Calculated properties

N diffusion along the coincidence interface of Cu(111) with Ta-terminated trigonal Ta2N(0001), domain-matched at 13:9 surface unit cells, 13.9° twist, Ta₂N carrying strains of -1.2% and -1.2%
functional: r2SCAN
remark: this method missed its lab check; an idealized interface
energy of substitutional N relative to the lowest-energy N configuration there: 0.27 eV